Calculated properties

compound & space group & system & theory & remark & result \\
\hline
Ga4AuPdTi2 & Amm2, No. 38 & - & MGGAC & - & density of states within about 0.2 eV of the Fermi level 0.663 states/eV per atom \\
Al4N2AsSb & Pmm2, No. 25 & - & optB88-vdW & - & density of states within about 0.2 eV of the Fermi level 0.215 states/eV per atom \\
Ru2Mo3V4 & P-3m1, No. 164 & 8 GPa & PBEsol & - & density of states within about 0.2 eV of the Fermi level 0.682 states/eV per atom \\
In3Al2N4Sb & R3m & at 1.5 GPa & PBEsol & - & density of states within about 0.2 eV of the Fermi level 0.194 states/eV per atom \\
Hf5Se4 & I4/m, No. 87 & - & r²SCAN+SOC & doubtful & density of states within about 0.2 eV of the Fermi level 0.396 states/eV per atom \\
TiSe2 & R-3m, No. 166 & 8 GPa & r²SCAN+D3(BJ) & - & density of states within about 0.2 eV of the Fermi level 0.291 states/eV per atom; mean Fermi velocity 4.860 10⁵ m/s \\
Zn2Nb3 & I4/mmm, No. 139 & - & SOGGA & - & density of states within about 0.2 eV of the Fermi level 0.800 states/eV per atom \\
MgPd5Cd2 & I4/mmm & - & r²SCAN+rVV10 & - & density of states within about 0.2 eV of the Fermi level 0.211 states/eV per atom \\